Simulation summary

We ran r2SCAN+rVV10 on the reaction Ru(acac)2(CO)2 → C12H13O6Ru* + H* (by C-H scission; Ru(acac)2(CO)2 = bis(acetylacetonato)dicarbonylruthenium) on clean W(110) surface (lateral cell area: 1.48 nm²) (remark: not checked against measurements) and found that its final-state energy with products adsorbed, relative to reactants at infinite separation is -5.39 eV. When the band of the antisymmetric Si-H stretch of SiH3 bonded to Si (one mode per cell) at the reacting site after the step SiH3Cl(g) → SiH3* + Cl* (at two bonded surface atoms (bare Si and bare Si)) on otherwise H-covered Si(110) (1.3 nm² cell) is calculated with r2SCAN+rVV10 (remark: the product may have lower forms), the avg. bond length (stretching bonds) is 1.485 angstrom and the Cartesian interatomic force constant along the bond is 16.6 eV/Å². We ran B3LYP-D4/C-PCM on the first transition state in the aqueous oxidation of the Si-Sn bond of Si(OH)3-SnH3 (a cluster model of SiGeSn) by H2O2 (3 further explicit waters, etchant at 1 mol/L, multistep oxidation; at this point: Si-O forms) (remark: the vibrations don't confirm a saddle) and found that its Si-Sn bond distance (bond to the leaving group) is 2.582 angstrom, its imaginary frequency (absolute value) is 24 cm^-1, its interatomic distance r(Si-O) for the developing bond is 2.166 angstrom and its entering group–reaction centre–leaving group angle is 82 °. When the product complex of the gas-phase protolysis Ni(CH2CHCH2)Cp + HCl → Ni(CH2CHCH2)Cl + CpH (multiplicity = 1) is calculated with PW6B95-D3(BJ)//ωB97X-D3(BJ) (remark: not checked against measurements), the relative enthalpy ΔH at 298 K (isolated reactants taken as zero) is -31.3 kJ/mol. We ran transition-state theory on r2SCAN+rVV10 on RuO4 adsorbed on a full inhibitor layer of 3-hexyne (bound by hexyne → C6H9* + ½ H2; 3.2 per nm²) on clean Ru(0001) surface (cell footprint 1.57 nm², gas pressure set to 10 Pa) (remark: not checked against measurements; the adsorbed precursor is ionized, so this holds only at about one per cell; with estimated vibrations) and found that its log10 θ$_{eq}$ of the intact molecule at 250 °C, neglecting reactions is -1.9. When the aqueous [Co(H$_3$SiO$_4$)(OH)(H$_2$O)$_4$] complex (octahedral, quartet, ligand bound by 1 O, protonated at O ×3; ligand, in any protonation state: silicate) is calculated with B3LYP-D4/C-PCM with no outer waters, the highest harmonic vibrational frequency is 3834 cm^-1. When Cl$_2$ on the bare RuAl(110) surface (coverage 1.00 per nm², reacted: split into 2 × Cl (on Al and Ru), 1 Cl-Cl bond opened) is calculated with RPBE, the length of the shortest adsorbate-to-surface Cl-Ru bond is 2.52 angstrom. When the reaction Mo(CO)6 → Mo(CO)5* + CO at a full inhibitor layer of (dimethylamino)trimethylsilane (bound by SiMe3(NMe2) + H* → SiC3H9* + C2H7N; 2.7 per nm²), less one molecule per cell, on OH-terminated amorphous Al$_2$O$_3$ (7.2 OH nm⁻²) (lateral cell area: 1.11 nm²) is calculated with rev-vdW-DF2//r2SCAN+rVV10 (remark: not checked against measurements; one patch of a glass that a learned potential made; the slab has a lower form), the energy of the transition state with respect to the separated reactants is 0.80 eV, the transition-state energy relative to the adsorbed state is 1.30 eV, the final-state energy with products adsorbed, relative to reactants at infinite separation is -0.02 eV and the reaction energy to the fully separated products, referenced to the separated reactants is 0.24 eV. We ran r2SCAN on the (43-71)-twin boundary in WC-prototype TaN (remark: not checked against measurements; a lower structure may exist) and found that its interfacial work of separation is 3.89 J m-2. We ran r2SCAN+rVV10 on aniline adsorbed on fluorinated rutile TiO2(110), with 5.2 terminal F and 5.2 bridging F per nm² (coverage 0.87 per nm², intact) (remark: the gap nearly closes, so it's sensitive to the cell and method; the surface is metastable, as it has a lower form) and found that its net charge of the adsorbed species by Bader partitioning is 0.67 e, its VL shift upon adsorption is -1.61 eV and its modulus of the adsorbate's Hirshfeld-projected spin magnetic moment is 0.66 Bohr magnetons. We ran r2SCAN with semicore states on a Ga atom (bonded to 5 O at 1.89 to 2.02 Å) in amorphous mixed oxide of indium, gallium and zinc in the atomic proportions 1:2:1 (sample 1, generated by quenching, no defect introduced) (remark: such values missed their lab check; a learned potential made the glass) and found that its C_Q(⁷¹Ga) is 15.8 MHz. When the bcc Mo Σ5 (310)[001] symmetrical tilt grain boundary containing W (substitutional at Mo site, 1.27 solute atoms/nm²) is calculated with r2SCAN + Landauer transport (remark: this method missed its lab check on pure metals' clean boundaries; the solute hardly binds there; the solute's site lies off the boundary plane; may not be converged), the excess specific resistance relative to the clean boundary is 0.003 fΩ m², the AR is 0.671 fΩ m², the average reflection probability R is 45.2 % and the area-normalized Landauer conductance is 0.6728 ×10¹⁵ S/m². We ran r2SCAN on an O interstitial in baddeleyite (ZrO$_2$) (charge -2, atom: Zr with 8 O at 2.06 to 2.39 Å, 2.1 Å from the defect) and found that its net Bader charge on Zr in the ground state is 2.63 e and its change in Zr Bader charge relative to the perfect crystal is -0.03 e. We ran HSE06 on r2SCAN+rVV10 geometries on polar orthorhombic (Pca21) HfO2 with Ca on 3.12% of the cation sites and compensating vacancies on 1.56% of the O sites ((111) film at +2% biaxial strain, one quasi-random Hf31CaO63 cell, uniform polarization reversal with the polar and spacer layers swapping roles) (remark: not checked against measurements; may be too low, as this method's own top may lie elsewhere; another path to the same state is lower) and found that its ΔE$_{sw}$ (switching barrier) is 35.3 meV per formula unit. We ran r2SCAN+rVV10 on anatase-phase TiO$_2$ with 1 Ti replaced by Y and 1 O replaced by Cl in a cell of 8 formula units (most stable of the configurations considered, cell and ions relaxed without stress, Cm (No. 8), a ≤ b along the ideal anatase axes) (remark: not checked against measurements; functionals give different space groups; includes local shifts around the defects) and found that its mean polar off-centring of titanium along the a axis is 0.000 angstrom, its site-averaged Ti polar displacement δ$_b$ is 0.055 angstrom and its mean polar off-centring of titanium along the c axis is 0.014 angstrom. When Au (Fm-3m) (in shear on (001) along [110], other stresses relaxed) is calculated with RPBE (remark: past the first instability in r2SCAN), the τ$_{true}$ at shear strain γ = 10.5% is 1.46 GPa, the τ$_{true}$ at shear strain γ = 12.2% is 1.53 GPa, the τ$_{true}$ at shear strain γ = 14% is 1.55 GPa, the τ$_{true}$ at shear strain γ = 17.5% is 1.50 GPa and the τ$_{true}$ at shear strain γ = 21% is 1.39 GPa. When oxygen vacancy in TaN(001)/amorphous Al$_2$O$_3$/TaN(001) capacitor stack with 4.8 nm⁻² of additional oxygen (2.0 Å from the outermost atomic plane of the electrode at interface 1, coordinated by 2 Al and 1 Ta, 8.0×10¹³ cm⁻²) is calculated with HSE06 (remark: one site in one model; includes another atom's leaving its site), the defect-to-electrode electron transfer (Bader charge analysis) is 0.91. We ran detailed balance with unit sticking on rev-vdW-DF2 on SiClI$_3$ on the Si-terminated PtSi(011) surface (axes b < a < c) (remark: this method missed its lab check on binding energies; a pose with a barely broken bond is lower; some starts fell apart, so it may be short-lived) and found that its log10 of the desorption rate constant in s⁻¹ at 200 °C is 10.5, its log10 of the desorption rate constant in s⁻¹ at 300 °C is 11.6 and its log10 of the desorption rate constant in s⁻¹ at 400 °C is 12.3. We ran ωB97M-V/SMD//B3LYP-D4 on the aqueous oxidation of the Si-Si bond of SiH(OSiH3)2-SiH3 (a cluster model of silicon's native oxide) by H2O2 (3 further explicit waters, etchant at 1 mol/L, multistep oxidation) (remark: this method missed its lab check) and found that its electronic energy of the entrance-channel complex relative to the separated-reactant asymptote is -28.5 kJ/mol, its electronic energy of TS1 (Si–O bond formation and H transfer) relative to the separated reactants is 8.3 kJ/mol, its electronic energy change on forming the intermediate adduct from the isolated reactants is 6.9 kJ/mol, its electronic energy of the second transition state relative to the separated reactants (Si-O forms, Si-Si breaks, O-O breaks and H transfer) is 41.5 kJ/mol and its electronic energy change from the isolated reactants to the product complex is -583.4 kJ/mol. We ran LAK on r2SCAN geometries on an O atom (bonded to 3 In; to 4 In without the defect; 1.88 Å from the defect) at interstitial H (charge -1; as a hydroxyl; nearest metals In at 2.4 Å, In at 2.5 Å, In at 2.6 Å, In at 2.9 Å and In at 3.1 Å) in amorphous In-Ga-Zn oxide (In:Ga:Zn = 10:1:1) (remark: such values missed their lab check; a learned potential made the glass; it may ionize in a larger cell; metals trap two of the electrons, and in HSE06 such forms are almost never as stable as charge +1) and found that its C_Q (e²qQ/h) of ¹⁷O is 1.70 MHz. When the splitting of surface-bound SiF$_4$ into surface-bound SiF$_3$ and one fluorine adatom on the nickel/silicon-terminated (010) face of NiSi (b the shortest axis, c the longest) is calculated with harmonic transition-state theory on rev-vdW-DF2 (remark: this method missed its lab check on barriers), the log10(k$_1$/s⁻¹), forward step, T = 200 °C is 4.7, the log10(k$_1$/s⁻¹), forward step, T = 300 °C is 6.0, the log10(k$_1$/s⁻¹), forward step, T = 400 °C is 6.9, the log₁₀(k_−1/s⁻¹), reverse step, per site with θ = 1 for each reacting adsorbate, T = 300 °C is -0.3 and the log10 of the reactive sticking probability at 300 °C is -7.4. We ran ωB97X-D3(BJ) on gaseous CoCl2 (name: cobalt dichloride) and found that its harmonic wavenumber of normal mode 1 of 4 in order of increasing frequency is 76 cm^-1, its harmonic wavenumber of normal mode 2 of 4 in order of increasing frequency is 79 cm^-1, its harmonic wavenumber of normal mode 3 of 4 in order of increasing frequency is 356 cm^-1 and its harmonic wavenumber of normal mode 4 of 4 in order of increasing frequency is 512 cm^-1. We ran HSE06 on r2SCAN geometries on an O atom (bonded to 3 In and 1 Zn at 1.91 to 2.25 Å) in amorphous mixed oxide of indium, gallium and zinc in the atomic proportions 4:2:3 (sample 6, generated by quenching, no defect introduced) (remark: such values missed their lab check; a learned potential made the glass) and found that its C_Q (e²qQ/h) of ¹⁷O is 1.99 MHz. When the reaction NiCl$_2$(PH$_3$)(g) + e⁻ → NiCl(PH$_3$)⁺(g) + Cl⁻(g) + e⁻ is calculated with r2SCAN-D4//ωB97X-D3(BJ) (remark: not checked against measurements; an electronic state is unsure), the thermochemical reaction threshold ΔE(0 K) is 7.71 eV. When the etch step (*O)3Si(CH3) + HCl(g) → (*O)3SiCl + CH4(g) (HCl replacing CH3) on hydroxylated α-cristobalite SiO$_2$(101) (4.9 OH/nm², single silanols) (periodic slab with a lateral area of 1.63 nm²) is calculated with r2SCAN+rVV10 (remark: not checked against measurements), the pre-reaction adsorption energy (negative = favorable) is -0.40 eV, the E$_{rxn}$ (non-interacting products minus non-interacting reactants) is -0.87 eV, the energy of the separated products relative to the separated reactants for the best site found is -0.98 eV, the adsorbed product complex energy with respect to the isolated reactants is -1.00 eV and the desorption energy of the gas-phase product is 0.13 eV. When vacancy-assisted Mn migration in Mo$_2$N (I4$_1$/amd, No. 141) (occupying the Mo lattice site, associated with a missing Mo atom) is calculated with r2SCAN, the Bader charge of Mn in the lowest-energy configuration is 0.89 e, the local magnetic moment on Mn in the most stable configuration is 3.67 Bohr magnetons, the ground-state relaxation volume is -3.1 Å^3 and the closest Mn-N contact in the lowest-energy structure is 2.06 angstrom. We ran r2SCAN+rVV10 on the reaction N-H* + Ru(EtCp)2 → N-Ru(EtCp)* + EtCpH (Ru(EtCp)2 = bis(ethylcyclopentadienyl)ruthenium) at a full inhibitor layer of methanesulfonic acid (bound by MeSO3H + NH2* → CH3SO3* + NH3; 3.4 per nm²), less one molecule per cell, on amorphous Si3N4 with 4.3 NH2 and 4.3 NH per nm² (1.16 nm² cell) (remark: a spectator ligand has slipped on or left its metal; an unconfirmed saddle; one patch of a glass that a learned potential made; the slab has a lower form) and found that its r‡(H–C) for the reacting atoms is 1.17 angstrom, its r‡(Ru–N) for the reacting atoms is 2.13 angstrom, its r‡(N–H) for the reacting atoms is 2.81 angstrom, its TS Ru–C distance (reacting, shortest of 5) is 2.14 angstrom and its longest reacting Ru–C distance at the TS (of 5) is 2.24 angstrom. When La substituting for Hf in amorphous HfO$_2$ sandwiched between Ru(0001) electrodes (interface #2, 9.4 Å from the electrode's outermost atomic layer, in amorphous HfO$_2$, CN = 7 (O), 10.5×10¹³/cm²) is calculated with HSE06 (remark: one site in one model; includes a wider rearrangement of the stack; run without spin; a hybrid's energy for a metal is a doubtful reference; not checked against measurements), the formation energy E$_{form}$ at the metal electrode's Fermi level (chemical potentials from dhcp La and hcp Hf) is -1.13 eV. We ran r2SCAN on interstitial B at the (211) twin boundary in C11b MoSi2 (one solute atom per 0.85 nm²) (remark: not checked against measurements) and found that its ground-state-site segregation energy from an interstitial site in bulk MoSi$_2$ (negative if energetically favourable) is -1.22 eV. We ran binary-encounter-Bethe (BEB) theory on Hartree-Fock orbitals with an ωB97M-V threshold on gaseous Hf(NMe2)(OH)3 (name: (dimethylamido)trihydroxohafnium) (remark: not checked against measurements; Hartree-Fock's electronic state may differ from DFT's) and found that its σ$_{max}$ (total electron-impact ionization) is 17.0 Å² and its electron energy E$_{max}$ at peak ionization cross section is 84 eV. We ran rev-vdW-DF2//r2SCAN+rVV10 on the reaction Sn(HCOO)* + F* + HCOOH(g) → Sn(HCOO)2* + HF(g) at a top Sn atom (originally bonded to 5 O and 1 F) on fluorinated rutile SnO$_2$(110) surface with F coverage of 9.3 nm⁻² (lateral cell area of 1.29 nm²) (remark: not checked against measurements; a state may be metastable; sensitive to the slab's thickness) and found that its reaction energy of the ligand's uptake is 0.82 eV. We ran rev-vdW-DF2 on Rh(111) with subsurface interstitial N (1.8 N atoms/nm², lowest-energy site 2.15–4.3 Å below the surface) (remark: this method missed its lab check on pure metals) and found that its reaction energy ΔE for NH$_3$(g) → absorbed N + 3/2 H$_2$(g) (ΔE < 0 exothermic) is 2.49 eV and its energy with respect to surface-adsorbed N is 2.16 eV.